First-principles data

4H-SiC, Nb-for-Si substitution (NbSi), 4H, Si(k) site, charge state -1, 2 unpaired electrons | r2SCAN (remark: rough, as its electronic state depends on the k-points) | displacement of Nb from the lattice site: 0.26 Å